triclinic LiSe5S3 in P1 was studied in HSE06+D3(BJ) (remark: doubtful: it includes the strain energy of another functional's geometry), where its mixing energy relative to LiSe8 and LiS8 in the C2/m structure equals 21.89 meV/atom.